crystal & symmetry & system & method & remark & result \\
\hline
tetragonal C2 Mn2 Sr1(100) surface & I4/mmm & thickness t = 5.3 Å & r2SCAN meta-GGA & doubtful & mean nearest-neighbor separation 2.109 Å; slab thickness d between the centres of the outermost atoms 3.551 Å; minimum distance between any two atoms 1.851 Å \\
hexagonal As1 Hf1 Rh1(10$\bar{1}$0) surface & P$\bar{6}$2m & thickness t = 17.2 Å & r2SCAN meta-GGA & - & mean nearest-neighbor separation 2.576 Å; slab thickness d between the centres of the outermost atoms 15.86 Å; minimum distance between any two atoms 2.467 Å \\
tetragonal Cu1 Hf3(110) surface & P4/mmm & thickness t = 11.0 Å & r2SCAN meta-GGA & - & mean nearest-neighbor separation 2.792 Å; slab thickness d between the centres of the outermost atoms 8.783 Å; minimum distance between any two atoms 2.679 Å \\
orthorhombic As2 Cd1 Sr2(100) surface & Cmc2$_{1}$ & thickness t = 4.4 Å & HSE06 hybrid DFT & - & mean nearest-neighbor separation 2.827 Å; slab thickness d between the centres of the outermost atoms 3.429 Å; minimum distance between any two atoms 2.718 Å \\
tetragonal La2 Mg5 Y1(110) surface & I4/mmm & thickness t = 5.2 Å & r2SCAN meta-GGA & - & mean nearest-neighbor separation 3.134 Å; slab thickness d between the centres of the outermost atoms 3.104 Å; minimum distance between any two atoms 3.060 Å \\
NaSe & P63/mmc & (11-20) surface, 7.0 Å film & HSE06 hybrid DFT & - & mean nearest-neighbor separation 2.647 Å; slab thickness d between the centres of the outermost atoms 4.692 Å; minimum distance between any two atoms 2.422 Å \\
tetragonal Al1 Sc2 Y1(110) surface & P4mm & thickness t = 7.0 Å & r2SCAN meta-GGA & - & mean nearest-neighbor separation 2.989 Å; slab thickness d between the centres of the outermost atoms 5.062 Å; minimum distance between any two atoms 2.859 Å \\
rhombohedral Co1 Cu3 Ni3(11$\bar{2}$0) surface & R3m & thickness t = 4.9 Å & DFT (PBEsol) & - & mean nearest-neighbor separation 2.382 Å; slab thickness d between the centres of the outermost atoms 3.656 Å; minimum distance between any two atoms 2.320 Å \\
rhombohedral Pd1 Rh2 Ru1(11$\bar{2}$0) surface & R$\bar{3}$m & thickness t = 6.7 Å & r2SCAN meta-GGA & - & mean nearest-neighbor separation 2.571 Å; slab thickness d between the centres of the outermost atoms 5.433 Å; minimum distance between any two atoms 2.495 Å \\
Au2Ag12In5 & - & (100) film, about 13 Å thick (on the ordered crystal's own axes), with Pd for the outermost In & DFT (PBEsol) & - & mean nearest-neighbor separation 2.758 Å; thickness between the outermost atoms 11.86 Å; d$_{NN}$ between a substituted site and the rest of the film 2.634 Å \\
La2InGa & Fm-3m & (110) surface, 13.5 Å film & r2SCAN meta-GGA & - & mean nearest-neighbor separation 3.326 Å; slab thickness d between the centres of the outermost atoms 11.17 Å; minimum distance between any two atoms 3.276 Å \\
Ba5Sr2Au2 & P-3m1 & (11-20) surface, 4.5 Å film & r2SCAN meta-GGA & - & mean nearest-neighbor separation 3.597 Å; slab thickness d between the centres of the outermost atoms 2.681 Å; minimum distance between any two atoms 3.132 Å \\
trigonal C1 N3 Nb2 Ta2(11$\bar{2}$0) surface & P$\bar{3}$m1 & thickness t = 4.6 Å & r2SCAN meta-GGA & - & mean nearest-neighbor separation 2.094 Å; slab thickness d between the centres of the outermost atoms 3.181 Å; minimum distance between any two atoms 2.049 Å \\
hexagonal N2 Nb1 Y1(11$\bar{2}$0) surface & P6$_{3}$/mmc & thickness t = 7.9 Å & r2SCAN meta-GGA & - & mean nearest-neighbor separation 2.151 Å; slab thickness d between the centres of the outermost atoms 6.788 Å; minimum distance between any two atoms 1.960 Å \\
trigonal C1 Mo1 V1(11$\bar{2}$0) surface & P3m1 & thickness t = 4.4 Å & r2SCAN meta-GGA & - & mean nearest-neighbor separation 1.995 Å; slab thickness d between the centres of the outermost atoms 3.082 Å; minimum distance between any two atoms 1.957 Å \\
orthorhombic In2 Ir1 La1(010) surface & Cmcm & thickness t = 5.1 Å & r2SCAN meta-GGA & - & mean nearest-neighbor separation 2.846 Å; slab thickness d between the centres of the outermost atoms 3.599 Å; minimum distance between any two atoms 2.827 Å \\
orthorhombic Bi2 Cs1 F7(100) surface & Cmmm & thickness t = 10.9 Å & HSE06 hybrid DFT & - & mean nearest-neighbor separation 2.339 Å; slab thickness d between the centres of the outermost atoms 10.12 Å; minimum distance between any two atoms 2.140 Å \\
hexagonal Ge6 Mg1 Ni6(10$\bar{1}$1) surface & P6/mmm & thickness t = 3.8 Å & r2SCAN meta-GGA & - & mean nearest-neighbor separation 2.317 Å; slab thickness d between the centres of the outermost atoms 4.376 Å; minimum distance between any two atoms 2.236 Å \\
orthorhombic Al1 Cu5 Pt6(010) surface & Cmmm & thickness t = 5.9 Å & r2SCAN meta-GGA & - & mean nearest-neighbor separation 2.564 Å; slab thickness d between the centres of the outermost atoms 4.197 Å; minimum distance between any two atoms 2.514 Å \\
orthorhombic Mg1 N5 Ti4(010) surface & Immm & thickness t = 4.2 Å & r2SCAN meta-GGA & - & mean nearest-neighbor separation 2.031 Å; slab thickness d between the centres of the outermost atoms 2.464 Å; minimum distance between any two atoms 1.949 Å \\
monoclinic Au3 Bi1 In1 Sb1(010) surface & P2$_{1}$/m & thickness t = 6.1 Å & DFT (PBEsol) & - & mean nearest-neighbor separation 2.720 Å; slab thickness d between the centres of the outermost atoms 5.128 Å; minimum distance between any two atoms 2.666 Å \\
tetragonal Ga3 Nb1 Zr4(101) surface & I4/mcm & thickness t = 11.7 Å & r2SCAN meta-GGA & - & mean nearest-neighbor separation 2.754 Å; slab thickness d between the centres of the outermost atoms 10.59 Å; minimum distance between any two atoms 2.529 Å \\
cubic Ag2 Pd3 S1(001) surface & P4$_{1}$32 & thickness t = 3.6 Å & r2SCAN meta-GGA & - & mean nearest-neighbor separation 2.424 Å; slab thickness d between the centres of the outermost atoms 2.819 Å; minimum distance between any two atoms 2.288 Å \\
tetragonal B2 C1 Ni2 Sm1(100) surface & I4/mmm & thickness t = 7.2 Å & DFT (PBEsol) & - & mean nearest-neighbor separation 1.832 Å; slab thickness d between the centres of the outermost atoms 5.591 Å; minimum distance between any two atoms 1.453 Å \\